Calculated properties

At the RPBE level, the PdNb9S16(0001) surface (P-3m1, #164) (slab: large) shows an adsorption energy of H by RPBE of 0.27 eV, an adsorption energy of OH by RPBE of 0.83 eV and an adsorption energy of H less that of OH by RPBE of -0.56 eV. At the r2SCAN+rVV10 level, Rb2Te3 (Cmc2_1, #36) shows a formation energy of -0.87 eV per atom. At the r2SCAN+U level, MgW5O16 (Pc, #7) shows a density of 6.91 g/cm³ and an energy above competing phases of 159 meV/atom. According to r2SCAN+rVV10, the (021) surface of Ba4As2Te (Cc) has a surface energy of 0.66 J/m².